At the r²SCAN level, IrAsP (space group P2_1) shows a volume of 16.4 Å³/atom.
At the r2SCAN+rVV10 level, CsTlBeBr4 (cesium thallium beryllium bromide) (space group P2_1/m) shows a volume of 31.9 Å³/atom.
At the r²SCAN level, Zr4MnPd (space group P4/mcc) shows a volume of 20.1 Å³/atom.
At the r²SCAN level, Rb2AgF3 (rubidium silver fluoride) (space group C2/c) shows a volume of 21.6 Å³/atom.
According to r²SCAN, the Ti-In-Ga compound Ti2InGa (space group P4/mmm) has a volume of 17.2 Å³/atom.
At the r²SCAN level, the Ti-Mn-Sn compound Ti5Mn4Sn (space group P4/mmm) shows a volume of 15.7 Å³/atom.
At the r²SCAN level, the Y-Ru-Sn compound Y3Ru2Sn (space group P4/mmm) shows a volume of 21.9 Å³/atom.
According to r²SCAN, SrCuAtO6 (space group P312) has a volume of 14.4 Å³/atom.
At the r²SCAN level, ZrNbAs (space group Pmmn) shows a volume of 18.4 Å³/atom.
At the r²SCAN level, CsAcPtO3 (cesium actinium platinum oxide) (space group C2/m) shows a volume of 19.1 Å³/atom.
According to r²SCAN, CaLaPt8B2 (calcium lanthanum platinum boride) (space group P6/mmm) has a volume of 16.4 Å³/atom.
At the r²SCAN level, the Sc-V compound ScV2 (space group I4/mmm) shows a volume of 17.4 Å³/atom.